DFT results

- clean TiN(100) surface, surface Ti atom (bonded to 5 N, and to B of the adsorbate; 0.1 Å below the adsorbate-free surface's top heavy atom) beside the adsorbed product of the step BCl3 → BCl2* + Cl*, surface coverage 0.86 nm⁻²: r2SCAN+rVV10 (remark: the product may have lower forms) minimum bond distance r_min(Ti–N) 2.04 Å, longest Ti-N bond distance 2.22 Å, length of the Ti-B bond to the adsorbed species 2.28 Å